Calculated properties

Q: What does LDA give for Sn_{In} in 3R-copper indium oxide (1-in-7 replacement)?
A: The calculated HOMO-LUMO gap is 0.000 eV.

Task: estimate the LDA result for cinnabar CdTe (P3121).
Answer: calculated HOMO-LUMO gap 0.000 eV

Task: estimate the LDA result for In3GaAs4 (R3m).
Answer: calculated HOMO-LUMO gap 0.000 eV

Q: What does HSE06 give for S_{Cl} in cubic dipotassium hexachloropalladate (K₂PdCl₆) (Fm-3m) (16.7% S substitution)?
A: The calculated HOMO-LUMO gap is 0.000 eV.